Calculated properties

Task: estimate the RPBE//rev-vdW-DF2 result for SiCl₂CH₃* dissociation into CH₃* + SiCl₂* on the silicon-terminated (210) surface of HfSi (b < c < a setting) (remark: not checked against measurements).
Answer: Δ_rE for separately adsorbed species 1.12 eV

Task: estimate the optB88-vdW//rev-vdW-DF2 result for the transfer of one hydrogen atom from H₂O* to the surface, leaving OH*, on RhAl(110) (Al/Rh-terminated, 3.0 preadsorbed AlCl/nm²) (slab cell with a surface area of 1.01 nm²) (remark: not checked against measurements; the search may have missed a lower arrangement of the layer).
Answer: Δ_rE for separately adsorbed species -0.33 eV